CaTi2O4 [Cmcm] (at 300 K) was studied in r2SCAN+U, where its third-order anharmonic force in classically sampled thermal configurations as a percent of the harmonic force equals 15, its four-phonon scattering as a percentage of all scattering of heat-carrying phonons equals 8 and its coherence contribution to lattice thermal conductivity in percent equals 4. Within r2SCAN and r2SCAN+rVV10, K2SmP2S7 [C2, No. 5] (remark: signs depend on the cell's orientation) is found to have an electronic contribution to the Pockels coefficient r22 of -0.78 pm/V, an electronic contribution to the Pockels coefficient r61 of 1.07 pm/V, an electronic contribution to the Pockels coefficient r41 of 0.25 pm/V, an electronic contribution to the Pockels coefficient r12 of 1.00 pm/V, an electronic contribution to the Pockels coefficient r52 of 0.24 pm/V and an electronic contribution to the Pockels coefficient r32 of -0.32 pm/V. Within r2SCAN, half-Heusler zirconium nickel stannide [F-43m, No. 216] (absolute temperature 300 K) is found to have a frequency below which phonons contribute 50% of κL of 91 cm-1 and a frequency below which phonons contribute 90% of κL of 173 cm-1. Within r2SCAN, NaAlH3BP2O10 [C2/c] (remark: has imaginary modes) is found to have a lowest phonon frequency ω_min (imaginary shown as negative) of -549 cm-1, a maximum phonon frequency of 3584 cm-1 and a frequency of the highest longitudinal optical (LO) mode at the Γ point of 3583 cm-1.